DFT results

monoclinic HfO2 [P2_1/c], Lu-Lu pair (Lu_Hf–Lu_Hf), charge -1, spin 1/2, about C1 symmetry, nucleus: Lu with 7 O at 2.16 to 2.29 Å, part of the defect, 2.23 Å from the atom with the most spin
functional: DD-PBE0 on HSE06 geometries
remark: this charge is never the stable one; the isotropic part lacks core polarization
isotropic ¹⁷⁵Lu hyperfine coupling a: -33.8 MHz
anisotropic ¹⁷⁵Lu hyperfine constant b (A∥ = a + 2b): -1.02 MHz